Task: estimate the r2SCAN on HSE06 geometries result for the complex formed by substitutional In and substitutional Sn (In_Si–Sn_Si) in diamond cubic Si [Fd-3m, No. 227] (charge 0, spin 1/2, about C3v symmetry, nucleus: Si with 3 Si at 2.33 to 2.35 Å and 1 In at 2.51 Å, 4.14 Å from the atom with the most spin, mean of 3 alike) (remark: the isotropic part lacks core polarization).
Answer: ²⁹Si isotropic hf coupling (A_xx + A_yy + A_zz)/3 -4.40 MHz and anisotropic part b of the silicon-29 hyperfine interaction (where A∥ = a + 2b) -3.70 MHz